DFT results

At the r2SCAN level, LiPt7 (Fm-3m) shows a clean-limit coherence length (r2SCAN) of 661 nm, a clean-limit London penetration depth (r2SCAN) of 35 nm, a twice the first moment of the Eliashberg function α²F(ω) in r2SCAN of 86 meV² and a logarithmic moment ω_log of the Eliashberg spectral function at the r2SCAN level of 12.0 meV. According to r2SCAN, Zr3CBi (Cmcm) has a clean-limit coherence length (r2SCAN) of 1340 nm, a clean-limit London penetration depth (r2SCAN) of 74 nm, a twice the first moment of the Eliashberg function α²F(ω) in r2SCAN of 268 meV² and an electron-phonon-coupling-weighted log-average phonon energy of 16.5 meV. At the r2SCAN level, YAu2Si2 (I4/mmm) shows a clean-limit coherence length (r2SCAN) of 5051 nm, a clean-limit London penetration depth (r2SCAN) of 46 nm, an electron–phonon coupling constant times mean square phonon energy of 154.8 meV² and a logarithmic moment ω_log of the Eliashberg spectral function at the r2SCAN level of 12.6 meV. At the r2SCAN level, ErZn2 (Imma) shows a clean-limit coherence length (r2SCAN) of 1426 nm, a clean-limit London penetration depth (r2SCAN) of 54 nm, a twice the first moment of the Eliashberg function α²F(ω) in r2SCAN of 77 meV² and a logarithmic moment ω_log of the Eliashberg spectral function at the r2SCAN level of 11.5 meV. According to r2SCAN, Ti3C2N (Immm) has a clean-limit coherence length (r2SCAN) of 1265 nm, a clean-limit London penetration depth (r2SCAN) of 43 nm, a twice the first moment of the Eliashberg function α²F(ω) in r2SCAN of 1125 meV² and an electron-phonon-coupling-weighted log-average phonon energy of 45.8 meV. According to r2SCAN, Er3Cu2Ga3 (Cmcm) has a clean-limit coherence length (r2SCAN) of 1701 nm, a clean-limit London penetration depth (r2SCAN) of 71 nm, a twice the first moment of the Eliashberg function α²F(ω) in r2SCAN of 77 meV² and a logarithmic moment ω_log of the Eliashberg spectral function at the r2SCAN level of 11.6 meV. According to r2SCAN, Sm4IrTl (F-43m) has a clean-limit coherence length (r2SCAN) of 192 nm, a clean-limit London penetration depth (r2SCAN) of 144 nm, a twice the first moment of the Eliashberg function α²F(ω) in r2SCAN of 51 meV² and a logarithmic moment ω_log of the Eliashberg spectral function at the r2SCAN level of 8.0 meV.